Computed values

gaseous GaMe(NH3), name: ammine(methyl)gallium by PBE0-D3(BJ)//ωB97X-D3(BJ) (remark: not checked against measurements) -> ionisation energy (vertical) 6.88 eV, adiabatic ionisation potential (AIP) 6.54 eV
gaseous C2HF3, name: trifluoroethylene by r²SCAN-D4//ωB97X-D3(BJ) (remark: this method's mean absolute error is over its lab check's limit) -> ionisation energy (vertical) 10.13 eV
gaseous Al(nPr)Cl, name: chloro(propyl)aluminium by PBE0-D3(BJ)//ωB97X-D3(BJ) (remark: not checked against measurements) -> ionisation energy (vertical) 7.59 eV, vertical electron affinity EA_v 0.97 eV, electron affinity (adiabatic) 1.40 eV, negative-ion vertical detachment energy 1.73 eV
gaseous IrMeF3, name: trifluoro(methyl)iridium by PBE0-D3(BJ)//ωB97X-D3(BJ) (remark: not checked against measurements; a ground state's spin is unsure) -> ionisation energy (vertical) 10.84 eV, adiabatic ionisation potential (AIP) 9.59 eV, vertical electron affinity EA_v 3.10 eV, electron affinity (adiabatic) 3.61 eV
gaseous WO2Br, name: bromodioxotungsten by r²SCAN-D4//ωB97X-D3(BJ) (remark: not checked against measurements) -> ionisation energy (vertical) 9.85 eV, adiabatic ionisation potential (AIP) 9.27 eV, vertical electron affinity EA_v 2.19 eV, electron affinity (adiabatic) 2.35 eV, negative-ion vertical detachment energy 2.45 eV
gaseous GaCp, name: (cyclopentadienyl)gallium by ωB97M-V//ωB97X-D3(BJ) (remark: not checked against measurements) -> ionisation energy (vertical) 8.79 eV, adiabatic ionisation potential (AIP) 8.15 eV
gaseous RuO2(OH)2, name: dihydroxodioxoruthenium by B2GP-PLYP-D3(BJ)//ωB97X-D3(BJ) (remark: not checked against measurements; the double hybrid and the other functionals disagree; spin-contaminated) -> ionisation energy (vertical) 11.45 eV
gaseous SiF2(NMe2), name: (dimethylamido)difluorosilicon by CCSD(T)//ωB97X-D3(BJ) (remark: not checked against measurements) -> ionisation energy (vertical) 8.13 eV, adiabatic ionisation potential (AIP) 7.05 eV, vertical electron affinity EA_v 0.90 eV, electron affinity (adiabatic) 1.77 eV, negative-ion vertical detachment energy 2.69 eV
gaseous SiBr(OMe), name: bromo(methoxo)silicon by PBE0-D3(BJ)//ωB97X-D3(BJ) (remark: not checked against measurements) -> ionisation energy (vertical) 9.39 eV, adiabatic ionisation potential (AIP) 8.84 eV, vertical electron affinity EA_v 0.33 eV, electron affinity (adiabatic) 0.70 eV, negative-ion vertical detachment energy 1.17 eV
gaseous Ir(OAc)3, name: tris(acetato)iridium by B2GP-PLYP-D3(BJ)//ωB97X-D3(BJ) (remark: not checked against measurements) -> ionisation energy (vertical) 8.05 eV, adiabatic ionisation potential (AIP) 7.89 eV, electron affinity (adiabatic) 1.32 eV, negative-ion vertical detachment energy 3.08 eV
gaseous SeO2F, name: fluorodioxoselenium by ωB97M-V//ωB97X-D3(BJ) (remark: not checked against measurements; spin-contaminated) -> ionisation energy (vertical) 11.95 eV
gaseous GeBrI3, name: bromotriiodogermane by B2GP-PLYP-D3(BJ)//ωB97X-D3(BJ) -> ionisation energy (vertical) 9.53 eV
gaseous Sb(OMe)3, name: trimethoxoantimony by PBE0-D3(BJ)//ωB97X-D3(BJ) (remark: not checked against measurements) -> ionisation energy (vertical) 9.45 eV, adiabatic ionisation potential (AIP) 8.96 eV, electron affinity (adiabatic) 0.29 eV, negative-ion vertical detachment energy 2.00 eV
gaseous AsH2(NEtMe), name: (ethylmethylamino)arsine by ωB97M-V//ωB97X-D3(BJ) (remark: not checked against measurements) -> ionisation energy (vertical) 8.32 eV
gaseous W(NO), name: nitrosyltungsten by r²SCAN-D4//ωB97X-D3(BJ) (remark: not checked against measurements; a ground state's spin is unsure) -> ionisation energy (vertical) 8.22 eV, adiabatic ionisation potential (AIP) 8.16 eV, vertical electron affinity EA_v 1.43 eV, electron affinity (adiabatic) 1.49 eV, negative-ion vertical detachment energy 1.50 eV
gaseous La(NH2), name: amidolanthanum by r²SCAN-D4//ωB97X-D3(BJ) (remark: not checked against measurements; not a one-electron transition, so may not be a spectrum's first strong band) -> ionisation energy (vertical) 5.22 eV
gaseous [GaF3]2, name: gallium trifluoride dimer by B2GP-PLYP-D3(BJ)//ωB97X-D3(BJ) -> ionisation energy (vertical) 14.68 eV
gaseous IrCl(CO)3, name: tricarbonylchloroiridium by CCSD(T)//ωB97X-D3(BJ) (remark: not checked against measurements) -> ionisation energy (vertical) 9.24 eV, adiabatic ionisation potential (AIP) 9.11 eV, vertical electron affinity EA_v 1.21 eV, electron affinity (adiabatic) 1.49 eV, negative-ion vertical detachment energy 1.69 eV
gaseous GaF3(SMe2), name: (dimethyl sulfide)trifluorogallium by r²SCAN-D4//ωB97X-D3(BJ) (remark: not checked against measurements) -> ionisation energy (vertical) 10.59 eV, adiabatic ionisation potential (AIP) for forming the cation as weakly bound fragments 9.46 eV, EA_ad (anion is a loosely bound fragment complex) 1.25 eV, vertical detachment energy of the anion (weakly bound fragments) 4.56 eV
gaseous BH(OMe), name: hydrido(methoxo)boron by PBE0-D3(BJ)//ωB97X-D3(BJ) (remark: not checked against measurements) -> ionisation energy (vertical) 8.09 eV, adiabatic ionisation potential (AIP) 6.48 eV, electron affinity (adiabatic) -0.01 eV, negative-ion vertical detachment energy 0.25 eV
gaseous Si(OMe)2, name: dimethoxosilicon by r²SCAN-D4//ωB97X-D3(BJ) (remark: not checked against measurements) -> ionisation energy (vertical) 8.90 eV, adiabatic ionisation potential (AIP) 8.27 eV
gaseous Ge(OMe)4, name: tetramethoxygermane by PBE0-D3(BJ)//ωB97X-D3(BJ) (remark: not checked against measurements) -> ionisation energy (vertical) 9.82 eV, adiabatic ionisation potential (AIP) 9.32 eV, electron affinity (adiabatic) 0.05 eV, negative-ion vertical detachment energy 1.99 eV
gaseous Si(OMe)3, name: trimethoxosilicon by r²SCAN-D4//ωB97X-D3(BJ) (remark: not checked against measurements) -> ionisation energy (vertical) 7.60 eV, adiabatic ionisation potential (AIP) 6.22 eV, vertical electron affinity EA_v 0.36 eV, electron affinity (adiabatic) 1.22 eV, negative-ion vertical detachment energy 2.07 eV
gaseous RuClBr, name: bromochlororuthenium by CCSD(T)//ωB97X-D3(BJ) (remark: not checked against measurements) -> ionisation energy (vertical) 9.77 eV, adiabatic ionisation potential (AIP) 9.55 eV, vertical electron affinity EA_v 2.66 eV, electron affinity (adiabatic) 2.73 eV, negative-ion vertical detachment energy 2.78 eV